First-principles data

La2MgZrO6 (space group P21/m) | r²SCAN | volume: 13.4 Å³/atom
Sc₃WC₄ (space group I4/mmm, no. 139) | r²SCAN | volume: 11.7 Å³/atom
Cs2Nb3Sn5I (space group R-3m) | r²SCAN | volume: 37.1 Å³/atom
ZnBeSi₂O₆ (space group R3̄, no. 148) | r2SCAN+rVV10 | volume: 13.1 Å³/atom